SevenNet-0 (machine-learned potential) predicts that LaPt3Zn2 in P6/mmm (remark: without LO-TO splitting) has a top optical phonon of 204 cm⁻¹. MACE-MPA-0 (machine-learned potential) gives LaPd2Ga in R-3m (keeping the LaNi2Ga lattice) (remark: without LO-TO splitting) a top optical phonon of 252 cm⁻¹. HSE06 gives Sc2YAl2N5 in R3m (-1.5% biaxial strain in the (0001) plane) (remark: without LO-TO splitting) a top optical phonon of 757 cm⁻¹. LDA gives Ga2SiSe in I-42d (remark: without LO-TO splitting) a top optical phonon of 415 cm⁻¹. AM05 gives BaLaZn4 in P6/mmm (remark: without LO-TO splitting) a top optical phonon of 190 cm⁻¹. HSE06 predicts that TaCoRh in C2/m (remark: without LO-TO splitting) has a top optical phonon of 276 cm⁻¹. PET-OMAD-S+D3(BJ) (machine-learned potential) predicts that Cu2ZnSnS3Se in P1 (uniaxially strained by +2% along [010]) (remark: without LO-TO splitting) has a top optical phonon of 340 cm⁻¹. BEEF-vdW gives Mg2ScSn in P4/mmm (under 4 GPa) (remark: without LO-TO splitting) a top optical phonon of 291 cm⁻¹. r²SCAN gives Cd3Hg2S5 in R3m (-3% uniaxial strain along [0001], other dimensions held) (remark: without LO-TO splitting) a top optical phonon of 303 cm⁻¹. SevenNet-0 (machine-learned potential) predicts that WNi3In2 in P4/mmm (on the lattice of WNi3Mg2) (remark: doubtful: it relaxed to a cell whose proportions differ from the given one's by over 8%; without LO-TO splitting) has a top optical phonon of 231 cm⁻¹. PET-MAD-S 1.6 (machine-learned potential) predicts that Pd3GeSi2 in P4/mmm (remark: without LO-TO splitting) has a top optical phonon of 317 cm⁻¹. HSE06 predicts that LiPd2Sn in Fm-3m (remark: without LO-TO splitting) has a top optical phonon of 350 cm⁻¹. PBEsol predicts that Cs2NaGaH6 in Fm-3m (remark: without LO-TO splitting) has a top optical phonon of 1376 cm⁻¹. LDA gives Hg2GePbBi4 in I-4 (remark: without LO-TO splitting) a top optical phonon of 178 cm⁻¹. PBEsol predicts that YAlPAs in P3m1 (remark: without LO-TO splitting) has a top optical phonon of 420 cm⁻¹. PBEsol gives Ba2VSbO6 in Fm-3m (remark: without LO-TO splitting) a top optical phonon of 590 cm⁻¹.